## LaAsP4 (#11)
r²SCAN results
shear modulus: 30 GPa
elastic modulus (E): 77 GPa